| crystal | functional | remark | n-type barrier height [eV] | p-type barrier height [eV] |
|---|---|---|---|---|
| LaSi2 on diamond(110) | r2SCAN with HSE06 band edges | this method failed its lab check | 4.12 | 1.18 |
| Ti3Pd5 on GaP(110) | r2SCAN with HSE06 band edges | this method failed its lab check | 1.20 | 1.03 |